HSE06 on r²SCAN geometries run on amorphous oxide of Ga and Zn in the atomic ratio 5:1, Ga atom (bonded to 4 O; 3.63 Å from the defect) at interstitial H (charge +1; as a hydroxyl; nearest metals Ga at 2.5 Å, Zn at 2.6 Å, Ga at 2.8 Å, Ga at 3.4 Å and Zn at 3.5 Å) (remark: such values missed their lab check; a learned potential made the glass; includes a lasting rearrangement of the glass) finished: ⁷¹Ga quadrupole coupling C_Q (eQV_zz/h) = 29.6 MHz
LAK on r²SCAN geometries run on melt-quenched amorphous InGaZnO₄ (quench rate 270 K/ps), Ga atom (bonded to 5 O; 3.94 Å from the defect) at an O vacancy (charge +2; the missing O was bonded to 1 Ga and 2 Zn; nearest metals Ga at 2.0 Å, Ga at 3.0 Å, Zn at 3.0 Å, Zn at 3.0 Å and Ga at 3.1 Å) (remark: such values missed their lab check; a learned potential made the glass; includes a lasting rearrangement of the glass) finished: ⁷¹Ga quadrupole coupling C_Q (eQV_zz/h) = -18.9 MHz
r²SCAN run on amorphous multicomponent oxide with In, Ga and Zn cations in a mole ratio of 3:1:2, Ga atom (bonded to 4 O at 1.83 to 1.88 Å), defect-free, quenched sample 4 (remark: such values missed their lab check; a learned potential made the glass) finished: ⁷¹Ga quadrupole coupling C_Q (eQV_zz/h) = 15.3 MHz, quadrupolar asymmetry parameter ηQ = 0.36
LAK on r²SCAN geometries run on amorphous In-Ga-Zn oxide (In:Ga:Zn = 1:2:1), Ga atom (bonded to 4 O; 3.56 Å from the defect) at interstitial H (charge -1; as a hydroxyl; nearest metals Ga at 2.5 Å, Ga at 2.6 Å, Ga at 2.9 Å, Ga at 3.0 Å and Zn at 3.2 Å) (remark: such values missed their lab check; a learned potential made the glass; metals trap two of the electrons, and in HSE06 such forms are almost never as stable as charge +1) finished: ⁷¹Ga quadrupole coupling C_Q (eQV_zz/h) = 14.2 MHz
LAK on r²SCAN geometries run on amorphous In-Ga oxide (In:Ga = 2:1), Ga atom (bonded to 4 O at 1.81 to 1.88 Å) (the higher in coupling of 2 such), defect-free, quenched sample 1 (remark: such values missed their lab check; a learned potential made the glass) finished: ⁷¹Ga quadrupole coupling C_Q (eQV_zz/h) = 25.7 MHz
r²SCAN run on amorphous multicomponent oxide with In, Ga and Zn cations in a mole ratio of 4:2:3, Ga atom (bonded to 4 O at 1.82 to 1.85 Å), defect-free, quenched sample 1 (remark: such values missed their lab check; a learned potential made the glass) finished: ⁷¹Ga quadrupole coupling C_Q (eQV_zz/h) = -7.4 MHz, quadrupolar asymmetry parameter ηQ = 0.12
HSE06 on r²SCAN geometries run on am-Ga₂O₃, Ga atom (with a share of the trapped electrons; neighbours O at 1.87, 1.89 and 1.96 Å; nearest metal Ga at 2.38 Å; 2.82 Å from the defect) at interstitial H (charge -1; as a hydroxyl; nearest metals Ga at 2.4 Å, Ga at 2.4 Å, Ga at 2.8 Å, Ga at 3.0 Å and Ga at 3.3 Å) (remark: such values missed their lab check; a learned potential made the glass; metals trap two of the electrons, and in HSE06 such forms are almost never as stable as charge +1; includes a lasting rearrangement of the glass; the sign means little, as η is near 1) finished: ⁷¹Ga quadrupole coupling C_Q (eQV_zz/h) = -29.4 MHz, quadrupolar asymmetry parameter ηQ = 0.99
r²SCAN run on amorphous multicomponent oxide with In, Ga and Zn cations in a mole ratio of 1:4:1, Ga atom (bonded to 4 O; 2.60 Å from the defect) at interstitial H (charge +1; as a hydroxyl; nearest metals Ga at 2.4 Å, Ga at 2.5 Å, Ga at 2.6 Å, Ga at 2.6 Å and In at 2.7 Å) (remark: such values missed their lab check; a learned potential made the glass) finished: ⁷¹Ga quadrupole coupling C_Q (eQV_zz/h) = 19.3 MHz, quadrupolar asymmetry parameter ηQ = 0.86
r²SCAN with semicore states run on amorphous oxide of In and Ga in the atomic ratio 1:1, Ga atom (bonded to 5 O at 1.88 to 1.94 Å), defect-free, quenched sample 3 (remark: such values missed their lab check; a learned potential made the glass) finished: ⁷¹Ga quadrupole coupling C_Q (eQV_zz/h) = 10.0 MHz
r²SCAN with semicore states run on amorphous multicomponent oxide with In, Ga and Zn cations in a mole ratio of 5:1:3, Ga atom (bonded to 4 O at 1.82 to 1.89 Å), defect-free, quenched sample 4 (remark: such values missed their lab check; a learned potential made the glass) finished: ⁷¹Ga quadrupole coupling C_Q (eQV_zz/h) = -17.4 MHz
LAK on r²SCAN geometries run on amorphous multicomponent oxide with In, Ga and Zn cations in a mole ratio of 1:3:2, Ga atom (bonded to 4 O at 1.82 to 1.90 Å), defect-free, quenched sample 7 (remark: such values missed their lab check; a learned potential made the glass) finished: ⁷¹Ga quadrupole coupling C_Q (eQV_zz/h) = 17.0 MHz
LAK on r²SCAN geometries run on amorphous In-Ga-Zn oxide (In:Ga:Zn = 1:1:4), Ga atom (bonded to 4 O; 3.53 Å from the defect) at interstitial H (charge -1; as a hydroxyl; nearest metals Zn at 2.2 Å, Zn at 2.7 Å, In at 2.7 Å, Zn at 2.7 Å and Zn at 2.8 Å) (remark: such values missed their lab check; a learned potential made the glass; it may ionize in a larger cell; metals trap two of the electrons, and in HSE06 such forms are almost never as stable as charge +1) finished: ⁷¹Ga quadrupole coupling C_Q (eQV_zz/h) = 15.0 MHz